Simulation summary

Si₂BP (I4̄2d) by r²SCAN -> ΔEf -0.20 eV atom⁻¹
Ba₂TeF₂ (I4/mmm) by rev-vdW-DF2 -> ΔEf -3.17 eV atom⁻¹
BiMoO4 (Pna21) by HSE -> ΔEf -1.60 eV atom⁻¹
Mg₂In₂Te₅ (P3̄m1) by r2SCAN+rVV10 -> ΔEf -0.68 eV atom⁻¹
ordered AgGaTe₁.₅S₀.₅ (C2) by r2SCAN+rVV10 -> ΔEf -0.36 eV atom⁻¹
LiLaNdSbO₆ (P1̄) by r²SCAN -> ΔEf -2.85 eV atom⁻¹
Hf₂Zr₂O (P4/mmm) by r²SCAN -> ΔEf -1.17 eV atom⁻¹
Ti₂V (I4/mmm) by GGA-PBEsol -> ΔEf 0.10 eV atom⁻¹
Li₁₁TiBi₅ (Cm) by r²SCAN -> ΔEf -0.55 eV atom⁻¹
fergusonite YNbO4 (C2/c) by r²SCAN -> ΔEf -3.46 eV atom⁻¹
Nb₃Cr₃N (Fd3̄m) by r²SCAN -> ΔEf -0.34 eV atom⁻¹
ordered Mg₀.₅Hg₀.₅SnP₂ (I4̄) by r²SCAN -> ΔEf -0.21 eV atom⁻¹
magnesium germanium phosphide (I4̄2d) by HSEsol -> ΔEf -0.37 eV atom⁻¹
Sr₂Bi₂O₂S₃ (C2/m) by r2SCAN+rVV10 -> ΔEf -1.75 eV atom⁻¹
Sr5Cr5O14 (R-3m) by r²SCAN -> ΔEf -2.73 eV atom⁻¹
Th2N2Te (I4/mmm) by rev-vdW-DF2 -> ΔEf -1.92 eV atom⁻¹